{"compound": "La4Ni3O8", "space_group": "Fmmm, No. 69", "system": "Ir at the Ni position (Ir(Ni)) (site 1 of 2), on 1 of 6 sublattice sites", "method": "DFT-r2SCAN", "unit cell dimension a [Å]": 5.618, "b [Å]": 5.620, "lattice parameter c [Å]": 26.23, "average distance from the dopant site to its 4 nearest neighbors [Å]": 2.028}
{"compound": "Al2MgSe4", "space_group": "P-42m, No. 111", "system": "In at the Al position (In(Al)), on 1 of 8 sublattice sites", "method": "r²SCAN+SOC", "remark": "doubtful: it includes the strain energy of another functional's geometry", "substitution energy E_sub [eV]": 0.77}